First-principles data

Calculations on one H2 molecule in TiSi₂O₆ in the amorphous state (single-cell bottleneck in a ring containing 2 titanium, 4 silicon and 6 oxygen atoms, center-to-nearest-atom distance 1.94 Å in the pristine glass, closest approach 2.26 Å between H and O) with PBE0-D3(BJ) on r2SCAN+rVV10 geometries (remark: not checked against measurements; a learned potential made the glass) yield a permeation barrier (highest point on the lowest-barrier path through the glass, relative to the free gas) of 0.30 eV.

With CCSD(T)//ωB97X-D3(BJ), we obtain for the gas-phase dissociative electron attachment e⁻ + PbOF → PbF⁻ + O (remark: not checked against measurements) a thermodynamic energy threshold E_thr at 0 K of 1.70 eV.